Calculated properties

At the RPBE//r2SCAN+rVV10 level, the reaction SiH3* → SiH2* + H* (decomposition of an adsorbed fragment; the group's H moves to a surface In atom that is two bonds from its site, and its Si atom bonds to a surface As atom that is bonded to its site) at two bonded surface atoms (In-SiH3 and As-H) on otherwise clean InAs(110) (1.57 nm² cell) (remark: r2SCAN+rVV10 missed its lab check on barriers) shows an activation barrier of 1.67 eV and an activation energy of the reverse reaction of 0.67 eV.
At the rev-vdW-DF2//r2SCAN+rVV10 level, the etch step (*Ge)(*GeH)Ge(OH)2 + H2O(g) + H2O(g) → (*GeH)Ge(OH)3 + *GeH + H2O(g) (H2O breaking the Ge-Ge back bond, with a second H2O as the proton's relay; once the site has reacted with 1 H2O) on H-covered Ge(110) with one adatom bound to each topmost Ge (cell area 1.36 nm²) (remark: r2SCAN+rVV10 missed its lab check on barriers) shows a ΔE‡ relative to the adsorbed reactants of 0.98 eV, an energy of the transition state with respect to the infinitely separated reactants of -0.03 eV and a reverse activation barrier with respect to the adsorbed final state of 0.58 eV.
According to r2SCAN+rVV10, the etch step (*N)2(*NH)SiF + CHF3(g) → (*N)2SiF2 + *NH(CHF2) (CHF3 breaking the Si-N back bond (to *NH)) on amorphous Si3N4 with 4.3 F and 4.3 NH per nm² (at the Si that starts bonded to F at 1.59, N at 1.69, N at 1.80 and N at 1.84 Å, whose 1.69 Å bond breaks, 1.16 nm² cell) (remark: this method missed its lab check on barriers; a state is metallic, and so sensitive to the k-mesh; a structure isn't fully relaxed; its edge-sharing tetrahedra may be unusually reactive; one patch of a glass that a learned potential made; one site of one small amorphous model; other bonds change too; the surface is metastable, as it has a lower form) has a ΔE‡ relative to the adsorbed reactants of 2.28 eV, an energy of the transition state with respect to the infinitely separated reactants of 1.92 eV, a reverse barrier height of 4.77 eV and an overall activation energy (maximum energy increase from any state to any subsequent state) of 2.28 eV.
At the r2SCAN+rVV10 level, the reaction O-AlMe(OiPr)* + NH3 → O-AlMe(NH2)* + iPrOH (co-reactant's ligand exchange; following O-H* + AlMe2(OiPr) → O-AlMe(OiPr)* + CH4; the grafted Al is bonded to one O and one OH of the surface) on (101)-oriented alpha-cristobalite SiO₂ with a silanol number of 4.9 OH/nm2 (all single silanols) (cell area 1.63 nm²) (remark: this method missed its lab check on barriers) shows a barrier height ΔE‡ referenced to the adsorbed reactant state of 0.61 eV, a barrier height measured from the separated reactants of -0.22 eV and a reverse activation barrier Ea,r with respect to the adsorbed products of 0.03 eV.
According to ωB97M-V//r2SCAN+rVV10, the reaction Ni(CO)4 → Ni(CO)3* + CO (neutral ligand's displacement) on hydroxylated α-Al2O3(0001), with 15.3 bridging OH per nm² (1.37 nm² cell) (remark: not checked against measurements) has a forward reaction barrier from the adsorbed state of 0.91 eV, an ETS − E(separated reactants) of 0.41 eV, an Eb,rev referenced to the adsorbed products of 0.31 eV and an energetic span δE, max(Ej − Ei) with state j after state i, desorption included of 0.91 eV.
According to r2SCAN+rVV10, the etch step F2(g) → F (on a further Si) + F (on the site's own Si), with the surface's Ge-Si (the named bond) parted, and Ge-H formed (the first reaction of F2 near the Si-Ge back bond of (*Ge)2(*GeH)SiH) on (2×1)-reconstructed Si₀.₅Ge₀.₅(100) surface with each dimer atom terminated by one hydrogen atom (near the site: one Ge that starts bonded to Si at 2.39, Si at 2.40, Si at 2.44 and Ge at 2.45 Å, 1.22 nm² cell) (remark: this method missed its lab check on barriers; another bond may react more easily; no saddle was found; one random arrangement of the alloy) has an activation energy relative to the start of the reaction path of 0.00 eV.
According to ωB97M-V//r2SCAN+rVV10, the reaction AsH3(g) → AsH2* + H* (dissociative adsorption; AsH2 goes to the Ga atom and H to the As atom) at two bonded surface atoms (bare Ga and bare As) on clean (110) surface of GaAs strained in-plane by +1.5% (1.39 nm² supercell) (remark: r2SCAN+rVV10 missed its lab check on barriers) has a forward reaction barrier from the adsorbed state of 1.47 eV, an ETS − E(separated reactants) of 0.80 eV and an activation energy of the reverse reaction of 1.58 eV.
At the RPBE//r2SCAN+rVV10 level, the ligand transfer F* + SiFCl3 → Cl* + SiF2Cl2, which hands Cl to a top Zn atom (originally bonded to 4 F and 1 O) on fluorinated hexagonal wurtzite (P6_3mc) ZnO(101̄0) with 11.9 F/nm² (1.34 nm² supercell) (remark: r2SCAN+rVV10 missed its lab check on barriers; the surface is metastable, as it has a lower form) shows an intrinsic barrier from the adsorbed state of 0.78 eV, an ETS − E_separated reactants of 1.12 eV, a reverse barrier height referenced to the adsorbed products of 1.59 eV and a highest overall barrier between any state and a later state, with the desorption step counted of 1.12 eV.
At the r2SCAN+rVV10 level, the ligand transfer F* + HBr → Br* + HF, which hands Br to a top In atom (originally bonded to 6 F) on InF₃ (011̄2) surface (1.17 nm² supercell) (remark: this method missed its lab check on barriers) shows an intrinsic barrier from the adsorbed state of 0.12 eV, an ETS − E_separated reactants of -0.30 eV and a reverse barrier height referenced to the adsorbed products of 0.85 eV.
According to r2SCAN+rVV10, the ligand transfer F* + Al(CH3)3 → CH3* + AlF(CH3)2, which hands CH3 to a top Sc atom (originally bonded to 6 F) on ScF3(100) at its sixfold site (1.62 nm² cell) (remark: this method missed its lab check on barriers; a higher saddle may lie on the way; a lower path may exist) has an intrinsic barrier from the adsorbed state of 0.52 eV, an ETS − E_separated reactants of -1.45 eV, a reverse barrier height referenced to the adsorbed products of 0.52 eV and a highest overall barrier between any state and a later state, with the desorption step counted of 2.50 eV.
According to RPBE//r2SCAN+rVV10, the reaction Zn(C2H5)2(g) → ZnC2H5* + C2H5* (dissociative adsorption; ZnC2H5 goes to the Sb atom and C2H5 to the In atom) at two bonded surface atoms (bare In and bare Sb) on InSb(110) surface without adsorbates (1.80 nm² supercell) (remark: r2SCAN+rVV10 missed its lab check on barriers) has a forward reaction barrier from the adsorbed state of 0.35 eV, an ETS − E(separated reactants) of 0.67 eV, an activation energy of the reverse reaction of 0.62 eV and an overall activation energy, largest rise from any state to a later one of 0.67 eV.
At the HSE06-D3(BJ)//r2SCAN+rVV10 level, the reaction Cl* + H* → HCl(g) (recombinative desorption) at two top atoms that face each other across a trough (Al-Cl and N-H) on otherwise clean AlN(10-10) (1.23 nm² cell) (remark: r2SCAN+rVV10 missed its lab check on barriers; no saddle was found) shows an activation energy of 3.34 eV.